At the r2SCAN+rVV10 level, Li2BeO2 (space group Amm2) shows a G-modulus of 54 GPa and a Young's modulus of 136 GPa.
According to LAK, Na4LiAl2P (space group P-6m2) has a mean atomic volume of 21.7 Å3/atom.